Computed values

* tetragonal (P42/nmc) HfO2:Gd,F with Gd at a cation-site fraction of 12.5% and F at an anion-site fraction of 6.25%, stress-free, one quasi-random Hf28Gd4O60F4 cell: r2SCAN+rVV10 (remark: not checked against measurements; the tetragonal cell is distorted, and is tetragonal only on average) B_VRH 202 GPa, Hill-averaged shear modulus 66 GPa
* polar o-HfO2 co-doped on the cation sublattice with Sc (6.25%) and V (6.25%), stress-free, one quasi-random Hf28Sc2V2O64 cell: DFT-r2SCAN (remark: not checked against measurements; uncertain, as one strain is very soft) B_VRH 170 GPa, Hill-averaged shear modulus 91 GPa
* monoclinic Hf0.5Zr0.5O2 of space group P21/c doped with La (6.25% of cation sites) and Y (6.25% of cation sites), compensated by vacancies on 3.12% of O sites, stress-free, one quasi-random Hf14Zr14La2Y2O62 cell: r2SCAN+rVV10 (remark: not checked against measurements) B_VRH 166 GPa, Hill-averaged shear modulus 87 GPa
* polar orthorhombic (Pca2_1) HfO2, Al on 3.12% of cation sites, Sc on 3.12% of cation sites, compensating O vacancies on 1.56% of O sites, stress-free, one quasi-random Hf30AlScO63 cell: DFT-PBEsol (remark: not checked against measurements) B_VRH 206 GPa, Hill-averaged shear modulus 104 GPa